polar orthorhombic (Pca21) Hf0.5Zr0.5O2 with Ce on 6.25% of the cation sites, (111) film at -3% biaxial strain, one quasi-random Hf15Zr15Ce2O64 cell by r²SCAN+rVV10 → mean Born effective charge of Ce 5.56 e, mean Born effective charge of Hf 5.27 e, mean Born effective charge of Zr 5.37 e, mean Born effective charge of O -2.67 e